compound & case & method & remark & XPS chemical shift of Ru 3d5/2 from the substrate component [eV] \\
\hline
bare RuAl(110) surface & surface Ru atom (bonded to 6 Al and 4 Ru, and to Cl of the adsorbate; 0.1 Å above the adsorbate-free surface's top heavy atom; one of 5 alike) beside reacted TiCl4 (split into Cl3Ti (on Al and Ru) and Cl (on Al and Ru)), surface coverage 1.00 nm⁻² & RPBE ΔSCF on r2SCAN+rVV10 geometries & its lab check passed, but had no case like this; other products may be lower & -0.03 \\